Calculations on a K interstitial in monoclinic ZrO2 [P21/c] (in the lowest form on its migration path) with DFT (r2SCAN) (remark: a rival form or path lies close; not checked against measurements) yield a minimum principal component of the elastic dipole tensor, charge state +1, Fermi level at the valence band maximum (positive for expansion) of 10.1 eV, a middle eigenvalue of the elastic dipole tensor, charge state +1, EF at the valence band maximum (positive for lattice expansion) of 20.5 eV and a highest elastic dipole principal value for the defect with charge +1, Fermi level at the top of the valence band (expansion positive) of 21.1 eV.
Calculations on a Fe interstitial in HfO2 [Pca21] (in the lowest form on its migration path) with hybrid DFT (HSE06) (remark: a rival form or path lies close; the supercell may bias an open shell's anisotropy; not checked against measurements) yield a minimum principal component of the elastic dipole tensor, charge state +3, Fermi level at the valence band maximum (positive for expansion) of 12.2 eV, a middle eigenvalue of the elastic dipole tensor, charge state +3, EF at the valence band maximum (positive for lattice expansion) of 17.0 eV and a highest elastic dipole principal value for the defect with charge +3, Fermi level at the top of the valence band (expansion positive) of 38.6 eV.
Calculations on interstitial N next to interstitial N in wurtzite AlN [P63mc] (in its lowest form at each charge) with DD-r2SCAN (remark: not checked against measurements) yield a P_min (q = 0), lowest principal value of the elastic dipole tensor Pij (P > 0 for expansion) of 16.4 eV, a median of the three elastic dipole tensor eigenvalues for the defect with charge 0 (positive when the crystal tends to expand) of 20.1 eV and a maximum eigenvalue of the elastic dipole tensor Pij for q = 0 (positive = expansive) of 36.7 eV.
With hybrid DFT (HSE06), we obtain for Mn on Si's site in 4H-SiC [P63mc] (in its lowest form at each charge) (remark: not checked against measurements) a minimum principal component of the elastic dipole tensor, charge state +1, Fermi level at the valence band maximum (positive for expansion) of -1.0 eV, a middle eigenvalue of the elastic dipole tensor, charge state +1, EF at the valence band maximum (positive for lattice expansion) of 3.4 eV and a highest elastic dipole principal value for the defect with charge +1, Fermi level at the top of the valence band (expansion positive) of 3.4 eV.
Calculations on Ir on Al's site in α-Al2O3 [R-3c] (in its lowest form at each charge) with hybrid DFT (HSE06) (remark: the supercell may bias an open shell's anisotropy; not checked against measurements) yield a minimum principal component of the elastic dipole tensor, charge state +1, Fermi level at the valence band maximum (positive for expansion) of 8.0 eV, a middle eigenvalue of the elastic dipole tensor, charge state +1, EF at the valence band maximum (positive for lattice expansion) of 8.0 eV and a highest elastic dipole principal value for the defect with charge +1, Fermi level at the top of the valence band (expansion positive) of 15.4 eV.
With DD-r2SCAN, we obtain for a vacancy of N in wurtzite GaN [P63mc] (in its lowest form at each charge) (remark: not checked against measurements) a minimum principal component of the elastic dipole tensor, charge state +1, Fermi level at the valence band maximum (positive for expansion) of -2.8 eV, a middle eigenvalue of the elastic dipole tensor, charge state +1, EF at the valence band maximum (positive for lattice expansion) of -0.5 eV and a highest elastic dipole principal value for the defect with charge +1, Fermi level at the top of the valence band (expansion positive) of -0.5 eV.
Calculations on N on Si's site next to interstitial O in diamond cubic Si [Fd-3m] (in its lowest form at each charge) with hybrid DFT (HSE06) yield a minimum principal component of the elastic dipole tensor, charge state +1, Fermi level at the valence band maximum (positive for expansion) of -14.4 eV, a middle eigenvalue of the elastic dipole tensor, charge state +1, EF at the valence band maximum (positive for lattice expansion) of -13.2 eV and a highest elastic dipole principal value for the defect with charge +1, Fermi level at the top of the valence band (expansion positive) of -1.1 eV.
Calculations on N on the O site complexed with Li on the Ga site in β-Ga2O3 (in its lowest form at each charge) with DFT (r2SCAN) (remark: the supercell may bias an open shell's anisotropy; not checked against measurements) yield a minimum principal component of the elastic dipole tensor, charge state +1, Fermi level at the valence band maximum (positive for expansion) of 3.5 eV, a middle eigenvalue of the elastic dipole tensor, charge state +1, EF at the valence band maximum (positive for lattice expansion) of 6.4 eV and a highest elastic dipole principal value for the defect with charge +1, Fermi level at the top of the valence band (expansion positive) of 8.4 eV.